Simulation summary

| crystal | symmetry | system | method | remark | ²⁷Al isotropic hyperfine coupling constant [MHz] | axial part b of the aluminum-27 hyperfine interaction (A∥ = A_iso + 2b) [MHz] |
|---|---|---|---|---|---|---|
| wurtzite AlN | P63mc | Y on Al's site next to Zr on Al's site, charge 0, spin 1/2, about Cs symmetry, nucleus: Al with 4 N at 1.86 to 1.90 Å, 3.21 Å from the atom with the most spin, mean of 2 alike | HSE06 hybrid DFT | the isotropic part lacks core polarization | 15.6 | 1.20 |
| α-aluminium oxide | R-3c | complex of substitutional Y on the Al site and substitutional Si on the Al site (Y_{Al}–Si_{Al}), charge 0, spin 1/2, about C3 symmetry, nucleus: Al with 6 O at 1.83 to 2.01 Å, 3.39 Å from the atom with the most spin, mean of 3 alike | DD-PBE0 on HSE06 geometries | this charge is never the stable one; the isotropic part lacks core polarization | 5.99 | 0.61 |